Simulation summary

* isolated neutral Ni–Ta atom pair, lowest state found, impact parameter b = 0, vs. Ecm: scalar-relativistic ωB97M-V (remark: not checked against measurements; lacks spin-orbit coupling, which matters here) minimum approach distance at an energy of 1 eV 1.744 angstrom, minimum approach distance at an energy of 3 eV 1.644 angstrom, minimum approach distance at an energy of 10 eV 1.472 angstrom, minimum approach distance at an energy of 30 eV 1.282 angstrom, minimum approach distance at an energy of 100 eV 1.055 angstrom
* amorphous Ga-Zn oxide (Ga:Zn = 1:2), O atom (bonded to 4 Zn; 2.94 Å from the defect) at an O vacancy holding one H (charge +1; as H on metal; the missing O was bonded to 4 Zn; nearest metals Zn at 1.8 Å, Zn at 2.0 Å, Zn at 2.5 Å, Zn at 3.0 Å and Ga at 3.0 Å): LAK on r2SCAN geometries (remark: such values missed their lab check; a learned potential made the glass) ¹⁷O QCC (C_Q) 2.20 MHz
* single adatom of Co on the Ru(0001) substrate capped with one pseudomorphic Cu layer: r2SCAN+rVV10 (remark: the added element's arrangement is assumed) ΔE for adatom–surface atom exchange -0.509 eV
* C2H4/C54-TiSi2(131) (Si/Ti-terminated, axis convention a < b < c): rev-vdW-DF2 minimum bond length from adsorbed-species carbon to surface silicon 1.94 angstrom, minimum bond length from adsorbed-species carbon to surface titanium 2.57 angstrom, minimum bond length from adsorbed-species hydrogen to surface titanium 2.09 angstrom, length of the longest C-H bond within the adsorbed species 1.14 angstrom, C-C bond length of the adsorbed species 1.52 angstrom
* Si(110)-H surface (one H on each top Si atom) at an adsorbed HF coverage of 1.6 per nm², reaction HF(g) → HF(surface, split or whole), surface area of 1.25 nm² per cell: r2SCAN+rVV10 (remark: this method missed its lab check on metals; a rebuilt layer, which a real surface needn't reach) average ΔE of reaction over the coverage range from zero to the present coverage -1.00 eV, mean ΔE_rxn from 0.8 nm⁻² up to this coverage -1.28 eV
* bare RuAl (110) substrate, W atom (bonded to 6 F, and to Ru of the surface) of intact adsorbed WF6, adsorbed at an areal density of 1.00/nm²: r2SCAN+rVV10 (remark: partly dissociated, with a bond stretched by over 18%; at best metastable, as a reacted form is lower) shortest W–F bond 1.89 angstrom, largest bonded W–F distance 2.18 angstrom, adsorbate–surface W–Ru bond length 2.33 angstrom, height z (z = 0 at the top heavy atom of the adsorbate-free surface) 1.9 angstrom
* 4H-SiC, Sc replacing C (ScC), 4H, C(h) site, q = +1, Sc off-site in an interstitial-vacancy-like geometry: PBEsol (remark: from a small supercell, whose images affect the defect strongly) on-site force constant of Sc along the softest direction 20.3 eV/Å², on-site IFC of Sc (intermediate axis) 28.2 eV/Å², on-site force constant of Sc along the stiffest direction 31.4 eV/Å²
* H-decorated O vacancy close to the interface of Al2O3 on Si(001), 0.2 Å into the amorphous Al2O3 from interface 1, the upper (001) face of Si against Al2O3: HISS (remark: one site in one model; shallow levels aren't counted; its depth differs with its charge) charge state of lowest formation energy with EF at the silicon valence band edge 1 e, equilibrium charge state at EF = EC in Si -1 e
* Cl transfer from Al(N(CH3)2)3Cl* to the Al-terminated γ-TiAl(110) surface to give Al(N(CH3)2)3* and Cl*: r2SCAN+rVV10//rev-vdW-DF2 (remark: the same calculation in rev-vdW-DF2 missed its lab check; the slab's lower magnetic state isn't used) intrinsic activation energy of the surface step, from the adsorbed reactant 1.03 eV
* the gas-phase reaction Si(NH2)3(NMe2) → Si(NH2)2(NMe2) + NH2: CCSD(T)//PBE0-D3(BJ) (remark: not checked against measurements) bond dissociation enthalpy (BDE) at 298 K 470.8 kJ/mol
* gas-phase ion-pair formation e⁻ + TiCl3(StBu) → TiCl3⁻ + StBu⁺ (rearranged) + e⁻: ωB97M-V//ωB97X-D3(BJ) (remark: not checked against measurements; far from the other functionals) thermochemical onset at 0 K 6.62 eV
* homogeneous gas-phase silylation step SnCl2 + Si2H6 → Sn(SiH3)Cl + SiH3Cl: ωB97M-V//ωB97X-D3(BJ) Eckart-barrier tunneling enhancement factor at the highest saddle point at 100 °C 1, Eckart-barrier tunneling enhancement factor at the highest saddle point at 200 °C 1, Eckart-barrier tunneling enhancement factor at the highest saddle point at 300 °C 1, Eckart-barrier tunneling enhancement factor at the highest saddle point at 400 °C 1
* Si2Cl6 on an amorphous HfO2 film surface with [OH] = 6.7 nm⁻², coverage 0.84 per nm², reacted: split into Si2Cl5 (on O) and Cl (unbound), 1 Si-Cl bond opened: r2SCAN+rVV10 (remark: not checked against measurements; one small patch, and a learned potential made the glass; other products may be lower) energy of reactive adsorption from the gas phase, negative for exothermic adsorption -2.25 eV
* Hf5Si3 (P63/mcm): r2SCAN+rVV10//rev-vdW-DF2 formation enthalpy -0.8 eV per atom; vs measured: formation enthalpy -559 kJ/mol (298 K)
* perovskite SrTiO3 with 4 Ca for Sr in 8 formula units, one quasi-random cell, (001) film at -3% biaxial strain, space group P42mc, pseudocubic axes a ≤ b: LDA (remark: not checked against measurements; the perovskite cell's tilts and polarity may come from its cation order; for one orientation of the dopants; the cell is polar, so this may be a frozen ferroelectric's response; omits the quantum motion that keeps real SrTiO3 non-polar; includes local shifts around the defects) ionic polarisation using formal charges 43.4 μC/cm2
* wurtzite AlN, Ca replacing Al (CaAl), net magnetization 2 μB (q = +1), 1 μB (q = 0): DD-r2SCAN (remark: from an extrapolated curve; such barriers missed their lab check, and real ones can be far lower) classical barrier to hole trapping by the defect in charge state 0, from configuration-coordinate curves 0.01 eV
* gas-phase electron-impact dissociative ionization SiOCl(OH) + e⁻ → Cl⁺ + SiO(OH) + 2e⁻: CCSD(T)//ωB97X-D3(BJ) (remark: not checked against measurements) thermochemical onset at 0 K 17.39 eV
* the reaction Al(N(CH3)2)2(EtCp)* → Al(N(CH3)2)(EtCp)* + N(CH3)2* on Al/Co-terminated CoAl(110): harmonic transition-state theory on optB88-vdW//rev-vdW-DF2 (remark: the same calculation in rev-vdW-DF2 missed its lab check on barriers) log₁₀ of the forward rate constant kf (s⁻¹) at 200 °C 2.0, log₁₀ of the forward rate constant kf (s⁻¹) at 300 °C 3.8, log₁₀ of the forward rate constant kf (s⁻¹) at 400 °C 5.1, log10 of the reverse rate constant in s⁻¹ at 300 °C, per site at unit coverages 3.3, log₁₀ of the surface reaction probability per collision from the gas phase at 300 °C 0.0
* reaction CH3CH(CH3)O* + NH3* → CH3CH(CH3)OH* + NH2* on the N/Ti-terminated TiN(100) surface: harmonic transition-state theory on rev-vdW-DF2 (remark: this method missed its lab check on barriers; the saddle has no imaginary mode on a rigid slab) log₁₀(k1/s⁻¹), forward step, per site with θ = 1 for each adsorbed reactant, T = 200 °C 2.5, log₁₀(k1/s⁻¹), forward step, per site with θ = 1 for each adsorbed reactant, T = 300 °C 4.4, log₁₀(k1/s⁻¹), forward step, per site with θ = 1 for each adsorbed reactant, T = 400 °C 5.8
* [Cu(C2HO4)(H2O)5]⁺(aq), octahedral, doublet, ligand bound by 1 carboxyl O, protonated at carboxyl O; ligand, in any protonation state: oxalate: ωB97M-V/SMD//B3LYP-D4 with 12 explicit outer waters combined IAO charge of all outer-sphere H2O molecules 0.35 e
* SiHMe3 adsorbed on a free monolayer of WSe2, associative (non-dissociative) adsorption at 0.66 nm⁻²: rev-vdW-DF2//r2SCAN+rVV10 (remark: not checked against measurements) Ead (negative values indicate attraction to the surface) -0.32 eV
* La2Al3Ge4 (Cmce), r2SCAN structure, axes a < c < b: r2SCAN + Boltzmann transport with a constant relaxation time (remark: this method missed its lab check on Hall coefficients for a constant mean free path; the mean Hall coefficient's sign depends on the scattering that is assumed; so anisotropic that a polycrystal's value can lie far from the mean) low-field Hall coefficient R0 for H ∥ a at T = 295 K -2.33 ×10⁻¹⁰ m³/C, initial slope dρ_H/dB of the ordinary Hall resistivity for B ∥ b at 295 K (negative if electron-like) 5.28 ×10⁻¹⁰ m³/C, RH (ordinary, B → 0, B ∥ c, T = 295 K, negative if electron-like) -2.52 ×10⁻¹⁰ m³/C, ordinary Hall effect (OHE) coefficient averaged over orientations at 295 K (weak field, negative for electrons) 0.145 ×10⁻¹⁰ m³/C
* low quartz (SiO2), Ga-B pair (GaSi–BSi), defect charge -1, C1 point symmetry: HSE06 at r2SCAN's lattice interatomic distance d_B–O from the defect B, averaged over 3 adjacent O atoms 1.436 angstrom
* adsorbate-free CoSi2(111) cut to expose an intact Si-Co-Si sandwich layer, surface Co atom (bonded to 7 Si, and to C of the adsorbate; 0.6 Å below the adsorbate-free surface's top heavy atom) beside intact adsorbed COS, adsorbed at an areal density of 0.91/nm²: RPBE ΔSCF on r2SCAN+rVV10 geometries (remark: its lab check passed, but had no case like this; at best metastable, as a reacted form is lower) XPS chemical shift of Co 2p3/2 from the substrate component 0.32 eV